According to RPBE//r2SCAN+rVV10, an inhibitor layer of 1-hexene (bound by BuCHCH2 → BuCHCH2*) on pristine Mo(110) (lateral cell area: 1.54 nm²) (remark: r2SCAN+rVV10 missed its lab check on layers' densities and losses; another form of the layer is likelier) has a reaction energy per additional molecule on increasing the coverage from 0 to 0.7 nm⁻² of -0.65 eV.
According to r2SCAN+rVV10, an inhibitor layer of (dimethylamino)dimethyl(octyl)silane (bound by SiMe2(nOct)(NMe2) → SiC12H28N* + ½ H2) on bare TiN(100) surface (lateral cell area: 1.78 nm²) (remark: this method missed its lab check on layers' densities and losses; this layer may not form) has a reaction energy per additional molecule on increasing the coverage from 0 to 0.6 nm⁻² of -1.24 eV.